* thoreaulite (SnTa2O6): PBE calculated density 7.94 g cm⁻³, formation energy with respect to competing phases -29 meV atom⁻¹, cohesive energy (E_coh) 6.76 eV/atom